r²SCAN+rVV10 predicts that Be2BrCl3 [Cm] has a mean net atomic charge of Be from Bader analysis of 1.72 e, a mean net atomic charge of Br from Bader analysis of -0.82 e and a mean net atomic charge of Cl from Bader analysis of -0.87 e.
r²SCAN+rVV10 shifted to the HSE06 gap predicts that BaLaAgTe3 (barium lanthanum silver telluride) [Cmcm] has a calculated absorption threshold measured from the band-gap energy of 0.52 eV, a lowest photon energy with direct absorption coefficient α_dir ≥ 10 μm⁻¹ of 2.93 eV, a coefficient of direct absorption for 589 nm light of 1.1 per μm and a limiting efficiency of a 0.5-micrometre-thick solar cell based on the direct absorption spectrum of 15.4 %.
DFT (r2SCAN) gives BiTiSe2 (bismuth titanium selenide) [P2/c] a n(Se 4p) per atom summed over filled states of 4.6 and an occupied Se 4p band center relative to the Fermi level of -3.69 eV.
r²SCAN+rVV10 gives NaMgPuCl6 (sodium magnesium plutonium chloride) [P-31c] a formation energy per atom of -2.3 eV atom⁻¹.